First-principles data

Cd2Te3Zn (P3m1)
functional: DFT-HSE06
wavenumber of the lowest-lying optical phonon at the Brillouin zone centre (negative if imaginary): 29.21 cm^-1

HfAuCd2 (F-43m)
functional: DFT-r2SCAN
remark: doubtful
crystallographic density Dx: 12.84 g cm⁻³

Al5CoTi (P4/mmm)
functional: EAM (force field)
remark: doubtful: it relaxed to a cell whose proportions differ from the given one's by over 8%
wavenumber of the lowest-lying optical phonon at the Brillouin zone centre (negative if imaginary): 96.13 cm^-1

ClFRb (I4/mmm)
functional: RPA@r²SCAN
formation energy: -2.0 eV atom⁻¹